When a C atom (bonded to 3 H and In; C-In 2.18 Å; one of 2 alike) of intact adsorbed InMe3 on amorphous SiO2 with a surface OH density of 4.1 nm⁻² (coverage 0.69 per nm²) is calculated with r2SCAN on r2SCAN+rVV10 geometries (remark: one small patch, and a learned potential made the glass; the surface is metastable, as it has a lower form), the ground-state QTAIM charge of C is -0.39 e, the atoms-in-molecules (AIM) charge on C with the core vacancy present and its charge counted is -1.23 e and the increase in the adsorbate's Bader electron population with the core hole (an overestimate of the charge transfer) is 0.08.